Simulation summary

PET-OMat-S (machine-learned potential) gives trigonal magnesium tin nitride (space group P3m1) a ΔHf of -0.3 eV per atom. LDA gives tetragonal CuSnO2 (space group P4mm) an average volume per atom of 14 Å^3/atom.